Calculated properties

r2SCAN+rVV10 gives Pm-3m Mg3NF3 (100) covered by I4/mmm indium (001) a shortest interatomic distance across the interface of 2.47 Å and an interfacial dipole shift of 1.45 eV.

In the lab, CdSiAs2 (I-42d) shows a band gap of 1.6 eV. HSE06 gives chalcopyrite cadmium silicon diarsenide a calculated energy band gap of 1.51 eV.

r2SCAN+rVV10 predicts that P21/m Ir4Si5(100) on Im-3m W(100) has a work of separation of 4.99 J/m^2, a shortest interatomic distance across the interface of 2.40 Å and an interfacial contact potential of 0.336 eV.

r2SCAN+rVV10 with HSE06 band edges predicts that a Pbam lead zirconate (100)/R-3m barium orthovanadate (01-12) heterostructure has a valence band offset (PbZrO3 relative to Ba3V2O8) of 1.47 eV and a conduction band offset (PbZrO3 relative to Ba3V2O8) of -0.338 eV.

r2SCAN+rVV10 with HSE06 band edges predicts that a P-31m lithium hexafluorozirconate (10-10)/I-42d copper indium sulfide (101) heterostructure has a valence band offset (Li2ZrF6 relative to CuInS2) of -4.75 eV and a conduction band offset (Li2ZrF6 relative to CuInS2) of 3.05 eV.

r2SCAN+rVV10 with HSE06 band edges gives the Fm-3m cobalt disilicide (110)/F-43m HoNiSb (110) interface (remark: this method failed a lab check: a barrier's change between two metals on one substrate; 4f levels left out) an n-type Schottky barrier height of 0.202 eV and a p-type Schottky barrier height of 0.212 eV.

r2SCAN+rVV10 predicts that the interface between potassium (110) and Al-terminated Nb2AlC (0001) (211 MAX type) has a work of separation of 0.800 J/m^2, a work of adhesion Wad (at most 2γ_metal) of 0.265 J/m^2, an equilibrium wetting angle θeq of 0 deg and a film–substrate separation of 3.05 Å.

r2SCAN+rVV10 gives Pnna GeAsSe (001) covered by I4_1md niobium phosphide (001), fit 2 a shortest interatomic distance across the interface of 2.60 Å and an interfacial dipole shift of -0.497 eV.

r2SCAN+rVV10 gives Fm-3m sodium chloride (100) covered by Fm-3m aluminum (100) a shortest interatomic distance across the interface of 3.28 Å and an interfacial dipole shift of 0.683 eV.

r2SCAN+rVV10 predicts that Im-3m Ta(110) on R3c ZnSnO3(11-20) (remark: this method failed a lab check: work of separation) has a work of separation of 4.10 J/m^2.

r2SCAN+rVV10 with HSE06 band edges gives a F-43m silicon carbide (110)/F-43m DyNiSb (110) heterostructure (remark: 4f levels left out) a valence band offset (SiC relative to DyNiSb) of -1.64 eV and a conduction band offset (SiC relative to DyNiSb) of 0.151 eV.

r2SCAN+rVV10 with HSE06 band edges predicts that the P-3m1 zirconium ditelluride (0001)/P6_3/mmc potassium arsenide (10-10) interface (remark: this method failed a lab check: a barrier's change between two metals on one substrate) has an n-type Schottky barrier height of 0.350 eV and a p-type Schottky barrier height of 0.379 eV.